{"formula": "LaScAl2", "sg": "P4/mmm", "case": "(110) surface, 12.5 Å film", "xc": "LDA", "E_vac − EF [eV]": 3.51}
{"formula": "Ni₆BSi₂", "sg": "P31m", "case": "Ge-on-Si substitution, sublattice concentration 1/6", "xc": "PBEsol", "electronic density of states near the Fermi level (within about 0.4 eV) [states/eV per atom]": 0.494}
{"formula": "CoAuSn₄", "case": "slab model of the (101̄0) surface, approximately 8 Å thick, {211} in cubic notation, with bismuth replacing the outermost tin", "xc": "PBEsol", "remark": "doubtful: a label or description may not fit the structure that was computed", "E_vac − EF [eV]": 4.26}
{"formula": "RbCrSe₂ (112̄0) surface", "sg": "P3̄m1", "case": "7.6 Å thick", "xc": "PBEsol", "E_vac − E_VBM [eV]": 3.06}
{"formula": "Mg₂In₇ (101̄1) surface", "sg": "P3̄1m", "case": "8.4 Å thick", "xc": "PBEsol", "E_vac − EF [eV]": 3.96}
{"formula": "Ca3LaAl8", "sg": "R3m", "xc": "r²SCAN", "cell length a [Å]": 5.680, "lattice parameter c [Å]": 27.74}
{"formula": "HfTi₃Ga₂", "sg": "Pmc2₁", "xc": "HSE06", "electronic density of states near the Fermi level (within about 0.4 eV) [states/eV per atom]": 0.627}
{"formula": "Mo₂C (010) surface", "sg": "Pnnm", "case": "10.4 Å thick", "xc": "HISS", "remark": "doubtful: it includes the strain energy of another functional's geometry", "surface formation energy [J/m^2]": 3.36}
{"formula": "K₂NbCl₆", "sg": "P3̄m1", "case": "neutral Nb self-interstitial, supercell size: 27 atoms, reference: pure elements", "xc": "r2SCAN+D3(BJ)", "defect formation energy [eV]": 0.30}
{"formula": "D019 WCo₃", "sg": "P6₃/mmc", "case": "Pt-on-Co substitution, sublattice concentration 1/18", "xc": "PET-OMat-S (machine-learned potential)", "ΔE_sub [eV]": -0.10}
{"formula": "CdCr₂SnO₆", "sg": "R3", "case": "Ga-on-Cd substitution, sublattice concentration 1/4", "xc": "r2SCAN+rVV10", "net spin magnetisation per cell [Bohr magnetons]": 24.93, "largest local magnetic moment (spin contribution) [Bohr magnetons]": 3.024}
{"formula": "MnNiSe3", "sg": "R-3", "case": "(10-11) surface, 10.1 Å film", "xc": "rMS-RPBEl", "remark": "doubtful", "electronic density of states near the Fermi level (within about 0.2 eV) [states/eV per atom]": 0.500, "spin polarization near EF [%]": 10.48, "largest local magnetic moment (spin contribution) [Bohr magnetons]": 3.216}
{"formula": "Th3P4-type Zr₃N₄", "case": "Co-on-Zr substitution, sublattice concentration 1/12", "xc": "r2SCAN+rVV10", "remark": "doubtful: the moment doesn't fit the electron count, so bands are partly filled on this k-mesh", "net spin magnetisation per cell [Bohr magnetons]": 1.326, "largest local magnetic moment (spin contribution) [Bohr magnetons]": 1.535}
{"formula": "TiCo₂Al₅", "sg": "I4/mmm", "case": "neutral Al vacancy (13-fold site), supercell size: 32 atoms, reference: pure elements", "xc": "PET-OMat-S (machine-learned potential)", "defect formation energy [eV]": 2.65}
{"formula": "Au8Ga3Sn2", "sg": "C2/m", "case": "Zn substituting for Ga (8-fold site), 1 in 6", "xc": "r²SCAN", "cell length a [Å]": 13.82, "b lattice parameter [Å]": 7.816, "lattice parameter c [Å]": 5.063, "average distance from the dopant site to its 8 nearest neighbors [Å]": 2.764, "volume change per atom [%]": -0.297}
{"formula": "Ba₂GaBi₅", "sg": "I4mm", "xc": "HSE06", "electronic density of states near the Fermi level (within about 0.4 eV) [states/eV per atom]": 0.448}
{"formula": "MgLa2RhO6", "sg": "P21/c", "xc": "PBEsol", "magnetization M [μB/atom]": 0.10}
{"formula": "Y4RuNi3", "sg": "P4/mmm", "case": "neutral Ru-on-Ni antisite (site 1 of 2), 32-atom cell, from the pure elements", "xc": "r²SCAN", "defect formation energy [eV]": -0.08}
{"formula": "ScPdGa4", "sg": "P21/m", "case": "Pb substituting for Ga (10-fold site), 1 in 16", "xc": "r2SCAN+SOC", "electronic density of states near the Fermi level (within about 0.4 eV) [states/eV per atom]": 0.302}
{"formula": "BaNbNiAs2", "sg": "I-4m2", "case": "Bi substituting for As, 1 in 10", "xc": "BLYP", "electronic density of states near the Fermi level (within about 0.4 eV) [states/eV per atom]": 0.717}
{"formula": "Hf3Zr2S8Te2", "case": "sheet", "xc": "PBEsol", "E_vac − EF [eV]": 5.10}
{"formula": "Sc3RhNi2", "sg": "P4/mmm", "case": "(101) surface, 9.0 Å film", "xc": "HSE06", "calculated bandgap energy [eV]": 0.00}
{"formula": "Y2SnN", "sg": "R-3m", "xc": "r²SCAN", "electronic density of states near the Fermi level (within about 0.2 eV) [states/eV per atom]": 0.265, "average Fermi velocity [10⁵ m/s]": 6.063}
{"formula": "Pt₄NiAlCo₄", "sg": "Cmmm", "xc": "PET-OMat-S (machine-learned potential)", "GH [GPa]": 91.35, "VRH-averaged elastic modulus E [GPa]": 233.2, "highest Γ-point phonon frequency of the simulation cell [cm⁻¹]": 308.9, "polycrystalline Poisson's ratio ν (Hill average)": 0.276, "longitudinal sound velocity vl (polycrystalline) [km s⁻¹]": 4.608, "polycrystalline transverse sound velocity [km s⁻¹]": 2.563}
{"formula": "Mg₂CdZn₂Te₅ (100) surface", "sg": "I4̄m2", "case": "4.4 Å thick", "xc": "r²SCAN", "E_vac − E_CBM [eV]": 3.11}
{"formula": "Ba₂DySbS₆", "sg": "Fm3̄m", "xc": "PBEsol", "average volume per atom [Å^3/atom]": 25.6}
{"formula": "InGaAl₄SbAs₅", "sg": "Cm", "xc": "PBEsol", "average volume per atom [Å^3/atom]": 24.7}
{"formula": "LaCrS3", "sg": "Pnma", "xc": "PBEsol", "magnetization M [μB/atom]": 0.60}
{"formula": "Ti₂NbMo₃N₆", "sg": "R3", "case": "C-on-N substitution (site 1 of 2), sublattice concentration 1/24", "xc": "r²SCAN", "ΔE_sub [eV]": 1.39}
{"formula": "AgCuF₆ (101̄0) surface", "sg": "R3̄", "case": "4.5 Å thick", "xc": "r2SCAN+rVV10", "E_vac − E_CBM [eV]": 8.33}
{"formula": "rhombohedral LaGaO3", "sg": "R-3c", "case": "Mo substituting for Ga, 1 in 8", "xc": "r2SCAN+D3(BJ)-ATM", "remark": "doubtful: it includes the strain energy of another functional's geometry", "ΔE_sub [eV]": 1.29}
{"formula": "CsZnI3", "sg": "C2/m", "xc": "PBEsol", "remark": "without LO-TO splitting", "highest phonon wavenumber at q = 0 (without LO–TO splitting) [cm⁻¹]": 200}